Computed values

BaMgPdCd (R3m) by DFT-PBEsol => min. optical phonon freq. at Γ (imag. as negative) 62.38 cm⁻¹
L12 Ni3Ge, biaxially strained by -4.5% in the (111) plane by DFT-HSE06 => average Fermi velocity 2.425 10⁵ m/s, strain-induced change in total energy 65.45 meV/atom, mean biaxial stress (tension positive) -23.48 GPa